Calculations on the ZnMnO₂(112̄0) surface [P6̄m2] (7.1 Å film) with WC (remark: not the ground state) yield a magnetic moment of 1.23 μB per atom.

With LDA, we obtain for the Mo₂WSi₆(001) surface [C222] (6.6 Å film) (remark: doubtful: it includes the strain energy of another functional's geometry) a surface energy per unit area of 2.34 J m-2.

With r²SCAN, we obtain for Al₂Ga₂In₂Sb₅As [Pm] a ΔE_f of -0.25 eV/atom.

With PBE+D3(BJ), we obtain for a sheet of TaSnS2Se2 [Pm] (2 layers) an average distance from each atom to its closest neighbor of 2.529 Å, a thickness between the outermost atoms of 8.990 Å and an avg. interlayer spacing of 5.841 Å.

With revPBE+D3(BJ), we obtain for the Al₂CuAg₂(001) surface [Immm] (13.6 Å film) (remark: doubtful: it includes the strain energy of another functional's geometry) a surface energy per unit area of 2.07 J m-2.

Calculations on neutral antisite W on the Ta sublattice (WTa) in WTaN₂ [Pmm2] (32-atom cell) with GGA-PBE yield a density of states within about 0.4 eV of the Fermi energy of 0.406 states/eV per atom.

With HSE, we obtain for a freestanding sheet of Sb₂Te₃ (antimony tritelluride) [R3̄m] (3 layers) a calculated lowest direct bandgap of 0.426 eV.

Calculations on Rh3CoNi2 [R32] with LDA (VWN) yield a magnetic moment of 0.84 μB per atom.

Calculations on the Al₃PAs₂(112̄0) surface [P3m1] (7.9 Å film) with r2SCAN+D3(BJ) (remark: doubtful: it includes the strain energy of another functional's geometry) yield a surface energy per unit area of 1.03 J m-2.

Calculations on the half-Heusler PdScSb(110) surface (4.4 Å film) with r²SCAN yield a surface energy per unit area of 1.24 J m-2.

Measurements on CsCdF3 (Pm-3m) find a = 4.465 Å (cubic perovskite). With GGA-PBEsol, we obtain for cubic perovskite cesium cadmium fluoride a lattice constant a of 4.462 Å.

Calculations on P substituting for Si (next to 4 Si) in SnSi3 [P-3m1] (1 in 24) with GGA-PBE (remark: doubtful: it includes the strain energy of another functional's geometry) yield a substitution energy E_sub of 0.25 eV.

Calculations on HfGe2 [Cmcm] with GGA-PBE yield a density of states within about 0.4 eV of the Fermi energy of 0.286 states/eV per atom.

In the lab, BN (cubic, F-43m) shows an electron affinity of -0.3 eV. With rSCAN, we obtain for a sheet of BN [P-6m2] (1 layer) an E_vac − E_CBM of 0.87 eV.

With GGA-PBEsol, we obtain for the (111) surface of W [Im-3m] (14.6 Å film) an average distance from each atom to its closest neighbor of 2.630 Å, a slab thickness between the outermost nuclei of 13.11 Å and a shortest nearest-neighbor distance of 2.480 Å.

Calculations on the zincblende gallium(III) nitride(110) surface (9.5 Å film) with PBEsol+D3(BJ) (remark: doubtful: it includes the strain energy of another functional's geometry) yield a surface energy per unit area of 2.49 J m-2.